{"compound": "Hf2Sn2S3Te3Se2", "space_group": "Pm", "method": "SevenNet-0 (machine-learned potential)", "remark": "doubtful: it includes the strain energy of another functional's geometry", "energy of mixing from Hf2Sn2S3Se5 and Hf2Sn2S3Te5 in the Pm structure [meV/atom]": 24.21}
{"compound": "Sn2Hf2S3TeSe4", "space_group": "Pm, #6", "method": "revPBE", "remark": "doubtful: it includes the strain energy of another functional's geometry", "energy of mixing from Hf2Sn2S3Se5 and Hf2Sn2S3Te5 in the Pm structure [meV/atom]": -7.410}